Simulation summary

cubic perovskite BaMoO3 (Pm-3m), -1% uniaxial strain along [111] | DFT (r2SCAN) | density of states within about 0.2 eV of the Fermi energy 0.379 states/eV per atom | E_strain 1.000 meV per atom | uniaxial normal stress (compression negative) -2.451 GPa